Simulation summary

SiH3(NiPr2) on the siloxane-terminated α-quartz SiO2(0001) surface, coverage 0.70 per nm², intact
functional: r2SCAN+rVV10
shortest nonbonded H···Si distance between adsorbate H and surface Si: 2.95 angstrom
largest Si-H bond length change upon adsorption: -0.011 angstrom

H2 on bare CoSi2(111) terminated by a Si-Co-Si trilayer, coverage 0.91 per nm², intact
functional: r2SCAN+rVV10
remark: at best metastable, as a reacted form is lower in r2SCAN+rVV10
shortest nonbonded H···Si distance between adsorbate H and surface Si: 3.51 angstrom
largest change in H–H bond distance upon adsorption: 0.003 angstrom